Computed values

We ran PBEsol ΔSCF on r²SCAN+rVV10 geometries on a surface As atom (bonded to H and 3 Ga; 0.4 Å below the adsorbate-free surface's top heavy atom) beside reacted HCl (split into Cl (on Ga) and H (on As)) on pristine GaAs(110) (areal coverage of 0.74 per square nanometer) (remark: its lab check passed, but had no case like this; other products may be lower) and found that its As 3d5/2 CLS relative to the substrate component is 0.73 eV.